{"compound": "orthorhombic Fe5Ni3", "space_group": "#21", "system": "+2% biaxial strain in the (001) plane ({110} of the parent cubic lattice)", "method": "LAK", "DOS near E_F (about ±0.4 eV) [states/eV per atom]": 0.685, "degree of spin polarisation around E_F [%]": -65.83, "highest spin magnetic moment among all atomic sites [Bohr magnetons]": 2.956}
{"compound": "Ti3S5Se", "space_group": "P3m1", "method": "LDA", "DOS near E_F (about ±0.4 eV) [states/eV per atom]": 0.252}
{"compound": "trigonal NbSnS2Se2", "space_group": "#156", "method": "LDA", "DOS near E_F (about ±0.4 eV) [states/eV per atom]": 0.352}
{"compound": "hexagonal EuCoPdAl9", "space_group": "#187", "system": "V_Al^0 center (2-fold site), supercell size: 24 atoms", "method": "PBEsol", "DOS near E_F (about ±0.4 eV) [states/eV per atom]": 0.528, "degree of spin polarisation around E_F [%]": 51.32, "total magnetic moment per cell [Bohr magnetons]": 13.86, "highest spin magnetic moment among all atomic sites [Bohr magnetons]": 6.590}
{"compound": "trigonal NbSnS3Se", "space_group": "#156", "method": "rev-vdW-DF2", "DOS near E_F (about ±0.4 eV) [states/eV per atom]": 0.400}
{"compound": "tetragonal ScVSi2S2", "space_group": "#99", "system": "v_S^0 center (next to 4 Sc and 1 V), supercell size: 24 atoms", "method": "revPBE", "DOS near E_F (about ±0.4 eV) [states/eV per atom]": 0.506, "degree of spin polarisation around E_F [%]": 22.06, "total magnetic moment per cell [Bohr magnetons]": 2.2, "highest spin magnetic moment among all atomic sites [Bohr magnetons]": 1.139}
{"compound": "Ag5InSn2", "space_group": "Pmm2", "system": "Ga substituting for Sn (site 2 of 2), 12.5% Ga", "method": "PBE", "DOS near E_F (about ±0.4 eV) [states/eV per atom]": 0.301}
{"compound": "monoclinic Ru3Ga4", "space_group": "#12", "system": "Ag_Ru center (8-fold site), doped with 16.7% silver and biaxially strained by -0.5% in the (100) plane", "method": "PBE", "DOS near E_F (about ±0.4 eV) [states/eV per atom]": 0.647}
{"compound": "orthorhombic TiIrO4", "space_group": "#65", "system": "Ti_Ir^0 center, supercell size: 24 atoms", "method": "PBEsol", "DOS near E_F (about ±0.4 eV) [states/eV per atom]": 0.336}
{"compound": "CaCu2Si2", "space_group": "I4/mmm", "method": "MS2", "DOS near E_F (about ±0.4 eV) [states/eV per atom]": 0.307}
{"compound": "LiNbO3-type manganese metastannate", "method": "PBEsol", "remark": "not the ground state; doubtful: the average over energy may be far from the value at the Fermi level itself, and can even change the other way", "DOS near E_F (about ±0.4 eV) [states/eV per atom]": 0.124, "degree of spin polarisation around E_F [%]": 71.44}
{"compound": "rhombohedral HfTaV4", "space_group": "#166", "method": "PBE", "remark": "doubtful", "DOS near E_F (about ±0.4 eV) [states/eV per atom]": 1.458}
{"compound": "hexagonal Ni2Al5", "space_group": "#194", "method": "PBEsol", "DOS near E_F (about ±0.4 eV) [states/eV per atom]": 0.356}
{"compound": "trigonal Ge7C", "space_group": "#156", "system": "P_Ge center (site 5 of 7), substitution level 1/28", "method": "r2SCAN", "DOS near E_F (about ±0.4 eV) [states/eV per atom]": 0.136}
{"compound": "hexagonal Be3Mg", "space_group": "#187", "method": "r2SCAN", "DOS near E_F (about ±0.4 eV) [states/eV per atom]": 0.148, "G_H [GPa]": 74.02, "Hill Young's modulus E_H [GPa]": 170.3, "c11 [GPa]": 154.9, "c12 [GPa]": 52.12, "c13 [GPa]": 25.02}
{"compound": "pyrite iridium disulfide", "system": "Ru_Ir center, substitution level 1/8", "method": "LDA (VWN)", "remark": "doubtful", "DOS near E_F (about ±0.4 eV) [states/eV per atom]": 0.630}